Calculated properties

Ga3Al2N2SbP2 [Cm]
functional: DFT-LDA
remark: doubtful: it includes the strain energy of another functional's geometry
heat of formation: -0.49 eV/atom

YCoGe$_{2}$ [No. 63]
functional: HSE06 hybrid DFT
remark: doubtful: it includes the strain energy of another functional's geometry
heat of formation: -0.56 eV/atom

Hf$_{2}$Zr$_{3}$Se$_{10}$ [No. 12], sheet, 1-layer-thick film
functional: DFT-LDA
remark: doubtful: it includes the strain energy of another functional's geometry
heat of formation: -1.27 eV/atom

Zn$_{4}$As$_{7}$P [No. 1]
functional: r2SCAN meta-GGA
heat of formation: -0.23 eV/atom